Simulation summary

Task: estimate the DD-r²SCAN result for C on Si's site in diamond cubic Si (Fd-3m) (in its lowest form at each charge).
Answer: principal value of the isotropic elastic dipole tensor, P, for q = 0 (positive = expansive) -15.5 eV